Computed values

Calculations on a neutral La vacancy in LaRh2B2N in I4/mmm (30-atom cell) with r²SCAN yield an electronic DOS in a window of about ±0.4 eV centered on the Fermi energy of 0.201 states/eV per atom.

Calculations on Rb4PtAs2 in R-3m with GGA-PBEsol (remark: without LO-TO splitting) yield a top zone-centre optical mode of 263 cm^-1.

With r2SCAN+D3(BJ), we obtain for a neutral Se-on-S antisite (SeS) in TaW3S2Se6 in P-6m2 (48-site supercell) an electronic DOS in a window of about ±0.4 eV centered on the Fermi energy of 0.173 states/eV per atom.

With PET-OMat-S (machine-learned potential), we obtain for a neutral Ge vacancy (VGe) (site 2 of 2) in Mo12PtGe3 in Pmmm (32 atoms per supercell, pure elements as reference) an energy of formation of 3.3 eV.

Calculations on a substitutional Bi impurity at the Sb site (BiSb) in La2CuSbS5 in Ima2 (1-in-4 replacement) with GGA-PBEsol (remark: doubtful: it relaxed to a cell whose proportions differ from the given one's by over 8%) yield an energy of substitution of 0.0 eV.

With HSE06, we obtain for a neutral Sb vacancy (VSb) (next to 1 Al and 3 In) in In6AlAs4Sb3 in R3m (42-site supercell) a calculated E_LUMO − E_HOMO of 0.000 eV.

With GGA-PBEsol, we obtain for ordered GeSe0.25Te0.125S0.625 in Cm an enthalpy of formation of -0.2 eV atom⁻¹.

Calculations on neutral B in an interstitial position (B(i)) in Au3Cu13 in Amm2 (32-site supercell, μ_Au at the Au-rich limit) with HSE06 (remark: doubtful: it includes the strain energy of another functional's geometry) yield an energy of formation of 2.2 eV.

Calculations on ZrPtSe2Te2 in P3m1 with OFR2 yield an electronic DOS in a window of about ±0.4 eV centered on the Fermi energy of 0.329 states/eV per atom.

Calculations on a substitutional Ge impurity at the Ga site (GeGa) in In2GaP3 in Pmn21 (1-in-4 replacement) with MACE-MPA-0 (machine-learned potential) yield an energy of substitution of 1.2 eV.

Calculations on a (11-20)-oriented ordered In0.25Al0.75P0.5Sb0.5 surface in R3m (4.2 Å thick film) with r²SCAN yield an ionisation energy of 5.7 eV.

Calculations on D022 TiAl3 in I4/mmm with SOGGA yield an electronic DOS in a window of about ±0.4 eV centered on the Fermi energy of 0.448 states/eV per atom.

Calculations on a substitutional In impurity at the Fe site (InFe) in cubic perovskite BaFeO3 (1-in-8 replacement) with r2SCAN+rVV10 yield an energy of substitution of -0.1 eV.

With DD-r2SCANH, we obtain for ordered Ga0.75Al0.25P0.5As0.5 in Fmm2 a calculated widest band gap in the vicinity of the Fermi level of 2.036 eV and a calculated E_LUMO − E_HOMO of 2.036 eV.

Calculations on Au substituting for Rh (next to 5 Rh and 7 Ru) in Ru5Rh7 in P2/m (1 in 14) with WC (remark: doubtful: it includes the strain energy of another functional's geometry) yield an energy of substitution of 1.0 eV.

Calculations on a neutral Zn vacancy (site 1 of 2) in CaAu6Zn6 in C2/m (26-atom cell, from the pure elements) with r²SCAN yield an energy of formation of 0.9 eV.

Calculations on a substitutional Nb impurity at the Mo site (Nb(Mo)) in VMoO5 in P4/n (1-in-4 replacement) with GGA-PBEsol yield an electronic DOS in a window of about ±0.4 eV centered on the Fermi energy of 0.252 states/eV per atom, a total magnetization of the cell of 0.000 μ_B and a maximum local spin moment of 0.000 μ_B.

Calculations on a substitutional Ir impurity at the Pt site (IrPt) (11-fold site) in Pt2Si in P31m (1-in-18 replacement) with GGA-PBEsol yield an electronic DOS in a window of about ±0.4 eV centered on the Fermi energy of 0.263 states/eV per atom.

Calculations on a (100)-oriented Ca3Mg2Ga surface in Cmmm (8.0 Å thick film) with TASK yield an electronic DOS in a window of about ±0.2 eV centered on the Fermi energy of 0.651 states/eV per atom.

Calculations on Mn substituting for Cu in Au3Cu in Pm-3m (25% Mn) with r2SCAN+rVV10 yield an electronic DOS in a window of about ±0.4 eV centered on the Fermi energy of 0.293 states/eV per atom, a spin polarization around the Fermi energy of -10.35 %, a total magnetization of the cell of 4.756 μ_B and a maximum local spin moment of 4.444 μ_B.

With SevenNet-l3i5 (machine-learned potential), we obtain for CdHg4SSe4 in Imm2 a Hill shear modulus of 12.99 GPa, a Hill-averaged Young's modulus of 35.56 GPa, a ν (Hill average) of 0.369, an aggregate compressional wave velocity VP of 2.986 km/s, a transverse elastic wave velocity in the polycrystal of 1.361 km/s and a Debye temperature (elastic) of 147.2 K.

With r2SCAN+rVV10, we obtain for CuGe4 in P3121 an enthalpy of formation of 0.3 eV atom⁻¹.

Calculations on a sheet of ZrSnS4 in Cm (1 layer) with HSE06+D3 yield a calculated Eg of 1.2 eV.

With HSE06, we obtain for a substitutional Si impurity at the Ga site (SiGa) in Y2GaTe in C2/c (1-in-10 replacement) an electronic DOS in a window of about ±0.4 eV centered on the Fermi energy of 0.448 states/eV per atom.